Simulation summary

Compound & Symmetry & Case & Method & Remark & Result \\
\hline
Ca2Pt5AuAl4 & Cmmm & +0.75% uniaxial strain along [001] & PBEsol & - & energy relative to the unstrained cell 0.734 meV/atom; uniaxial stress, positive in tension 1.635 GPa \\
ordered Zr1.5Ti1.5Te2 & No. 38 & +1% uniaxial strain along [100] & LDA & - & energy relative to the unstrained cell 1.183 meV/atom; uniaxial stress, positive in tension 1.673 GPa \\
GaAl2BP4 & No. 156 & +0.5% biaxial strain in the (0001) plane & optPBE-vdW & - & energy relative to the unstrained cell 0.558 meV/atom; mean in-plane stress, positive in tension 0.966 GPa \\
B4PAsSb2 & I-42m & +3% biaxial strain in the (001) plane & PBEsol & - & energy relative to the unstrained cell 20.89 meV/atom; mean in-plane stress, positive in tension 7.085 GPa \\
ZrO2 & No. 137 & +1.5% shear strain between [100] and [001] & PET-OMat-S+D3(BJ) (machine-learned potential) & - & energy relative to the unstrained cell 0.234 meV/atom; shear stress 0.467 GPa \\
CaIn2O4 & Fd-3m & -3.6% biaxial strain in the (001) plane, other dimensions held & r2SCAN & - & energy relative to the unstrained cell 35.65 meV/atom; mean in-plane stress, positive in tension -11.91 GPa \\
Rb2AuCl & No. 63 & -1.2% uniaxial strain along [010] & PBEsol & - & energy relative to the unstrained cell 0.381 meV/atom; uniaxial stress, positive in tension -0.296 GPa \\
Au & - & +1.5% uniaxial strain along [111] & HSE06 & doubtful & energy relative to the unstrained cell 1.855 meV/atom \\
HgO & No. 154 & +0.8% uniaxial strain along [0001] & HSE06+D3 & - & energy relative to the unstrained cell 0.129 meV/atom; uniaxial stress, positive in tension 0.420 GPa \\
ordered Mg0.75Zn0.25O & No. 47 & -2% uniaxial strain along [010] & PBEsol & - & energy relative to the unstrained cell 3.069 meV/atom; uniaxial stress, positive in tension -5.035 GPa \\
anti-CdCl2-type Y2C & - & +4.5% shear strain between [11-20] and [1-100] & PET-OMat-S (machine-learned potential) & - & energy relative to the unstrained cell 6.766 meV/atom; shear stress 2.056 GPa \\
Cu2Al2SeS3 & C2 & +2% uniaxial strain along [010] & PET-OMAD-S (machine-learned potential) & - & energy relative to the unstrained cell 1.256 meV/atom; uniaxial stress, positive in tension 1.106 GPa \\
TiSe2 & Pbcn & -2.4% biaxial strain in the (001) plane, other dimensions held & PBEsol & - & energy relative to the unstrained cell 12.46 meV/atom; mean in-plane stress, positive in tension -4.209 GPa \\
SbO2At & No. 63 & +1% biaxial strain in the (001) plane & r²SCAN+D3(BJ) & - & energy relative to the unstrained cell 2.523 meV/atom; mean in-plane stress, positive in tension 1.855 GPa \\
Sn2GePb5 & Pm & +4.5% biaxial strain in the (001) plane, other dimensions held & PET-OMat-S (machine-learned potential) & - & energy relative to the unstrained cell 30.79 meV/atom; mean in-plane stress, positive in tension 2.562 GPa \\
SnSi6C & No. 111 & +1.2% biaxial strain in the (001) plane & PBEsol & - & energy relative to the unstrained cell 2.475 meV/atom; mean in-plane stress, positive in tension 1.704 GPa \\